RPBE//rev-vdW-DF2 predicts that the elementary step SiCl₄* + * → SiCl₃* + Cl* on Mo(111) (remark: it probably has a faster way to split; no saddle, as the path falls straight to the products; a reactant or product has no intact minimum; further bonds break past the saddle) has a highest energy on the proposed pathway, relative to the vapor-phase reactant of 0.00 eV.

r2SCAN+rVV10 predicts that a top Cu atom (originally bonded to 3 Cl) carrying 2 CH3CN on CuCl(110) (1.60 nm² cell) (remark: the whole slab distorted, so it may not be the real surface) has a Bader net atomic charge (NAC) of Cu of 0.74 e, a total Bader charge of the ligands of 0.01 e, an outward displacement Δz of the copper atom of 1.64 Å, a shortest bond length between the Cu atom and the surface of 2.42 Å and a number of bonds still linking the Cu atom to the surface of 1.

HSE06 ΔSCF predicts that a Si atom (bonded to 1 H at 1.48 Å, 2 Si at 2.32 to 2.33 Å and 1 Ge at 2.38 Å; bonded to the added H; 1.6 Å into the Si0.75Ge0.25 from the Si0.75Ge0.25/SiO2 interface at the channel's upper face) at a Si vacancy with added 2 H (charge 0; 2.5 Å into the Si0.75Ge0.25 from the Si0.75Ge0.25/SiO2 interface at the channel's upper face) in a stack of HfO2/SiO2 on Si0.75Ge0.25(001) strained to Si (remark: atoms' shifts narrowly missed their lab check; one small model of the interface; the alloy is an ordered stand-in; the frozen core made Si's shifts 12% too large in test molecules) has a ΔBE(Si 2p) vs. the interior average of defect-free Si₀.₇₅Ge₀.₂₅ of -0.14 eV.

DD-r2SCAN gives a vacancy on the oxygen sublattice complexed with a hydrogen interstitial defect in Hf1 O4 Zr1 in Pc (O site, CN = 2 Hf + 1 Zr, ⟨d⟩ = 2.11 Å, M = 1 μB (q = +2) and 0 μB (q = +1), metastable geometry for q = +2) (remark: one charge is never the lowest (negative U); the pair isn't bound at some charges; the host itself traps this carrier about as well) a trap level E_t − E_v (2+/+) of 0.72 eV and a trap depth E_c − E_t (2+/+) of 5.61 eV.